Simulation summary

| crystal | space group | case | functional | remark | electron affinity χ [eV] | measured |
|---|---|---|---|---|---|---|
| gallium aluminum indium phosphide (GaAlInP3) | #156 | (11-20)-oriented surface, film thickness 9.9 Å | DFT (PBEsol) | - | 4.43 | - |
| (11-20) wurtzite ZnS surface | #186 | film thickness 7.7 Å | WC | - | 3.71 | ZnS (cubic, F-43m): electron affinity = 3.9 eV (298 K) |
| lead tin selenide (Pb4SnSe5) | #166 | (11-20)-oriented surface, film thickness 4.4 Å | DFT-LDA | - | 3.71 | - |
| CdGeBr4Cl2 | - | 2D form | DFT (PBE) | - | 5.17 | - |
| (11-20) Al2NP surface | #156 | film thickness 7.0 Å | HSEsol | - | 3.51 | - |
| (010) Zn3S2Se surface | #44 | film thickness 5.8 Å | optB88-vdW | - | 3.87 | - |
| LiAlO2 | P41212 | (001) surface, 6.3 Å film | WC | - | 2.62 | - |
| InCl | Cmcm | (001) surface, 6.7 Å film | HSE06@PBE | - | 2.96 | - |
| MoW2S3Te3 | - | 2D form | DFT (PBE) | doubtful | 4.64 | - |
| thortveitite (Sc2Si2O7) | C2/m | (110) surface, 10.2 Å film | DFT (PBE) | - | 3.16 | - |
| (11-20) CdZnSSe surface | #156 | film thickness 8.2 Å | PBE0@PBE | - | 3.55 | - |
| MoSeTe | #31 | 2D form, 2-layer slab | DFT-LDA | doubtful | 5.09 | - |
| lithium tantalum niobium oxide (Li2TaNbO6) | #38 | (010)-oriented surface, film thickness 13.1 Å | HSE06@PBE | - | 3.48 | - |
| WSSe | #164 | 2D form, layer count 1 | PBE+D3(BJ) | doubtful | 3.95 | - |
| barium bismuth oxide (BaBi2O4) | - | 2D form | rSCAN | - | 1.83 | - |
| (010) Na2Au2TeSe surface | #38 | film thickness 9.3 Å | DFT (PBE) | - | 3.19 | - |